[SG4] NiPdGe2 [Pmn2_1, #31]: density of states within about 0.4 eV of the Fermi level = 0.322 states/eV per atom
[PBEsol] La2Ag2Al3 [C2/m, #12]: density of states within about 0.4 eV of the Fermi level = 0.644 states/eV per atom
[BEEF-vdW] ordered W0.5Mo0.5Pd2 [P4/mmm, #123]: density of states within about 0.4 eV of the Fermi level = 0.761 states/eV per atom
[HSE06] Sc4IrCu2Al [R-3m], Ag substituting for Cu, 1 in 8: density of states within about 0.4 eV of the Fermi level = 0.478 states/eV per atom
[r2SCAN] CoCuF6 [R-3, #148], nickel substitutional on cobalt, 1 out of 4 (remark: doubtful: the cells may differ in a second way, such as a distortion that only some of them made, so their differences needn't come from the stated change): density of states within about 0.4 eV of the Fermi level = 0.201 states/eV per atom, spin polarisation near the Fermi level = -24.65 %
[r2SCAN+D3(BJ)-ATM] α-NbPd3, platinum substitutional on palladium (site 1 of 2), 1 out of 27: density of states within about 0.4 eV of the Fermi level = 0.472 states/eV per atom
[LDA] YAl [Pm-3m], neutral Al vacancy, 32-atom cell: density of states within about 0.4 eV of the Fermi level = 0.520 states/eV per atom
[r2SCAN] WSTe [F-43m, #216] (remark: doubtful: the cell's symmetry or starting geometry may have kept it from a lower structure): density of states within about 0.4 eV of the Fermi level = 0.641 states/eV per atom
[PBEsol] TiFePt2 [P4/mmm], Ni substituting for Fe, 1 in 8 (remark: doubtful): density of states within about 0.4 eV of the Fermi level = 0.555 states/eV per atom, spin polarisation near the Fermi level = -68.45 %, net spin moment of the cell = 12.9 μB, largest spin moment on one atom = 2.281 μB
[PBEsol] Ta2Fe6B [Fm-3m], neutral B vacancy, 36-atom cell: density of states within about 0.4 eV of the Fermi level = 1.192 states/eV per atom, spin polarisation near the Fermi level = -19.48 %, largest spin moment on one atom = 1.085 μB
[r2SCAN-L] Pd9AgBi2 [P4/mmm], neutral O interstitial, 24-atom cell: density of states within about 0.4 eV of the Fermi level = 0.660 states/eV per atom
[OFR2] Cu2Si [P-62m, #189]: density of states within about 0.4 eV of the Fermi level = 0.264 states/eV per atom
[WC] KFeF3 [Pm-3m], Ba substituting for K, 1 in 8: density of states within about 0.4 eV of the Fermi level = 0.681 states/eV per atom, spin polarisation near the Fermi level = -99.98 %, net spin moment of the cell = 31 μB, largest spin moment on one atom = 3.552 μB
[r2SCAN+D3(BJ)-ATM] Ti2Ag [I4/mmm, #139], sodium substitutional on silver, 1 out of 9: density of states within about 0.4 eV of the Fermi level = 0.779 states/eV per atom
[PBEsol] In5Sn3 [P4/mmm, #123], silver substitutional on indium (site 1 of 3), 1 out of 20 (remark: doubtful): density of states within about 0.4 eV of the Fermi level = 0.458 states/eV per atom
[r2SCAN+SOC] Mg2Rh5GaB2 [P4/mbm, #127], lead substitutional on gallium, 1 out of 4: density of states within about 0.4 eV of the Fermi level = 0.256 states/eV per atom
[r2SCAN] MgAu2Sn [P4/mmm], In substituting for Au, 1 in 16: density of states within about 0.4 eV of the Fermi level = 0.306 states/eV per atom
[rev-vdW-DF2] Ni7GeSb2P2 [I4/mmm, #139], indium substitutional on germanium, 1 out of 4: density of states within about 0.4 eV of the Fermi level = 0.423 states/eV per atom
[r2SCAN+rVV10] MgFeBi2O6 [R3, #146], scandium substitutional on magnesium, 1 out of 4: density of states within about 0.4 eV of the Fermi level = 0.070 states/eV per atom, spin polarisation near the Fermi level = 0.58 %, net spin moment of the cell = 17 μB, largest spin moment on one atom = 3.976 μB
[rMS-RPBEl] BaIrGa6 [P4/mmm, #123]: density of states within about 0.4 eV of the Fermi level = 0.393 states/eV per atom
[HSE06] Pd3Bi2S2 [I2_13, #199], neutral palladium on the bismuth site, cell size N_atoms = 28: density of states within about 0.4 eV of the Fermi level = 0.235 states/eV per atom
[PBEsol] L12 Fe3Al [Pm-3m]: density of states within about 0.4 eV of the Fermi level = 0.726 states/eV per atom, spin polarisation near the Fermi level = -21.42 %, shear modulus (Hill average) = 56.24 GPa, Young's modulus (Hill average) = 152.8 GPa, elastic constant C11 = 193.5 GPa, elastic constant C12 = 173.2 GPa [experiment: Fe3Al (D03, Fm-3m): Young's modulus = 141 GPa (298 K)]
[HSE06] LaZrNi8B2 [P6/mmm], neutral La-on-Ni antisite (6-fold site), 36-atom cell: density of states within about 0.4 eV of the Fermi level = 0.407 states/eV per atom
[r2SCAN] La2Au4CuGa3 [P-4m2, #115]: density of states within about 0.4 eV of the Fermi level = 0.521 states/eV per atom